Calculated properties

PBE predicts that Ga1 Pb1 Ti6 [P6̄m2] has a DOS within ~0.4 eV of E_F of 1.220 states/eV per atom.
PBE+D3(BJ) gives VSe2 [P-3m1] a DOS within ~0.4 eV of E_F of 0.614 states/eV per atom and a highest spin magnetic moment among all atomic sites of 0.584 μB.
PBEsol gives C1 N1 Ti2 [I4₁/amd] a DOS within ~0.4 eV of E_F of 0.300 states/eV per atom.
LDA gives a neutral Ti vacancy defect in δ-titanium dihydride [Fm3̄m] (48 atoms per supercell) a DOS within ~0.4 eV of E_F of 0.412 states/eV per atom.
r2SCAN gives C substituting for N (next to 6 Zr) in HfZr5N6 [C2/m] (8.33% C) a DOS within ~0.4 eV of E_F of 0.306 states/eV per atom.
PBEsol gives N-site C (site 2 of 4) in N2 Nb1 Ta1 [Pmm2] (on 1 of 12 sublattice sites) (remark: doubtful) a DOS within ~0.4 eV of E_F of 0.193 states/eV per atom.
LAK predicts that Ti5C2N3 [I4/mmm] has a DOS within ~0.4 eV of E_F of 0.328 states/eV per atom.
LDA gives Sb-site Pb in I4 Sb1 [Imma] (on 1 of 6 sublattice sites) a DOS within ~0.4 eV of E_F of 0.693 states/eV per atom.
PBE predicts that a neutral Mg vacancy defect (site 6 of 7) in Li1 Mg14 Sn1 [Amm2] (32 atoms per supercell) has a DOS within ~0.4 eV of E_F of 0.389 states/eV per atom.
PBE predicts that C1 Hf1 N1 Zr1 [P4/mmm] has a DOS within ~0.4 eV of E_F of 0.229 states/eV per atom.
PBEsol gives Al-site Cd (site 2 of 4) in Al4 Ta1 Ti1 [Amm2] (on 1 of 24 sublattice sites) a DOS within ~0.4 eV of E_F of 0.432 states/eV per atom.
PBEsol gives a neutral single vacancy in fcc indium (27 atoms per supercell) a DOS within ~0.4 eV of E_F of 0.511 states/eV per atom.